Within hybrid DFT (HSE06), VPd2Cu (I4/mmm, No. 139) is found to have an atomic volume of 14.2 Å^3/atom.